Computed values

Q: What does r2SCAN+rVV10 give for SiMe3(OMe) adsorbed on fluorinated monoclinic HfO2(-111), with 18.3 F per nm² (adsorbed without dissociation, 0.76/nm²) (remark: the surface is metastable, as it has a lower form; a bond of the surface opens)?
A: The shortest adsorbate–surface O–Hf distance is 2.15 angstrom, the largest adsorption-induced change in Si-O bond length is 0.130 angstrom, the largest adsorption-induced change in C-O bond length is 0.060 angstrom and the largest adsorption-induced change in Si-C bond length is -0.024 angstrom.